r2SCAN+D4 predicts that ZnTeO3 in R-3 has a magnetization M of 0.00 Bohr magnetons per atom.
DFT-PBEsol predicts that 5 µm of 2H-AlN, doped to 7e15 cm⁻³ has an energy relative to the constituent binaries of 0.0 meV per atom.
DFT-r2SCAN predicts that the (01-12) delafossite AgScO2 surface in R-3m has a semilocal ionisation potential IP = E_vac − E_V of 5.57 eV and an electron affinity (semilocal DFT) of 3.02 eV.
DFT-r2SCAN gives trigonal Ca3Co2Al4Si7 in P-3m1 a mass density of 3.06 g cm⁻³, an E_coh per atom of 4.31 eV per atom and a N(E_F) of 0.258 per eV per atom.
RPBE predicts that the (001) orthorhombic ordered Ni3SnGe0.5Si0.5 surface in Pmm2 has a Cl adsorption energy (RPBE) of -0.92 eV, a DFT-RPBE OH adsorption energy of 0.04 eV and a difference in adsorption energy (Cl minus OH) calculated with the RPBE functional of -0.96 eV.
DFT-r2SCAN predicts that the (100) surface of Ba2IrGa in Pnma (another cut) has a surface energy γ of 0.35 J m⁻².
r2SCAN+rVV10 gives PtIn2 in Fm-3m a mass density of 10.89 g cm⁻³, a decomposition energy (negative if stable) of -39 meV per atom, an E_coh per atom of 4.39 eV per atom and a N(E_F) of 0.36 per eV per atom. Experimentally, it has a density of 10.94 g/cm³ (damiaoite, given as specific gravity).
r2SCAN+D4 predicts that triclinic GeS in P1 has a decomposition energy (negative if stable) of 33 meV per atom.
a fit to the RPA's screening (on r2SCAN's bands) gives KNa4Cl5 in R-3m a reciprocal screening length of 1.26 Å⁻¹.
DFT-r2SCAN gives tetragonal Zn2ZrGe4O12 in P4/nbm an E_form of -2.09 eV per atom.
DFT-PBE predicts that tetragonal LaScSi in P4/nmm has an E_form of -0.61 eV per atom.
DFT-r2SCAN predicts that tetragonal BaSc4Au3In in P4/nmm has an E_form of -0.70 eV per atom.
DFT-PBE gives the (111) cubic La2AgIn surface in Fm-3m a work function of 2.95 eV.
r2SCAN+rVV10 predicts that the (001) tetragonal Ba2IrPtGa2 surface in P4mm has a surface energy γ of 0.37 J m⁻².
DFT-PBEsol predicts that ZrNiP in P-6m2 has a mass density of 6.95 g cm⁻³ and a N(E_F) of 0.62 per eV per atom.
DFT-r2SCAN predicts that orthorhombic SmPd2Au3 in Imm2 has a mass density of 14.13 g cm⁻³, a decomposition energy (negative if stable) of -55 meV per atom and a N(E_F) of 0.20 per eV per atom.
DFT-r2SCAN predicts that orthorhombic La2RuZnPb in Pmc21 has a mean atomic volume of 25.6 Å3/atom.
r2SCAN+rVV10 gives the (111) surface of LaPd3H in Pm-3m a surface energy γ of 0.57 J m⁻².
VASP (PBE) predicts that Ag(100) homoepitaxy under +2% strain at 270 K and a deposition rate of 0.1 ML/s has a downward interlayer diffusion barrier of 0.600 eV, a log₁₀ of the surface density of islands in 1/cm² of 12.56, an uncovered seed fraction at 1 ML of 31.1 % and a fraction of atoms intermixed into the seed by exchange of 0.0 %.
an optimally tuned hybrid (PBE-based, with a spin-orbit correction) predicts that rhombohedral ThNF in R-3m has a calculated direct–fundamental bandgap difference (optimally tuned hybrid functional) of 0.00 eV.
DFT-r2SCAN predicts that the (311) surface of MgAuAs in F-43m has a surface energy γ of 0.76 J m⁻².
DFT-r2SCAN predicts that orthorhombic BaScSnS in Cmcm has a magnetization M of 0.00 Bohr magnetons per atom.
r2SCAN+rVV10 predicts that orthorhombic SrThIr in Cmcm has a magnetization M of 0.00 Bohr magnetons per atom.
effective-mass theory with HSE06 parameters predicts that +0.52%-strained GaP with Mg doping of 1.2×10¹⁵ cm⁻³ has a root mean square (RMS) radius of 2.52 nm.